Computed values

| compound | system | theory | remark | energy change from the bare film (per O added as a peroxide, taking up O2, negative if favorable) [eV] |
|---|---|---|---|---|
| unsupported 6-cation-layer Hf0.5Zr0.5O2 (001) slab cleaved from the tetragonal P42/nmc phase | indexed on a 3.6 × 3.6 × 5.2 Å cell, Hf and Zr in alternate planes, with 2 × (O added as a peroxide) on each face per 26 Å² cell | r2SCAN on r2SCAN+rVV10 geometries | not checked against measurements; the bare film is only metastable; it may have no barrier to the lower form; only metastable | 0.405 |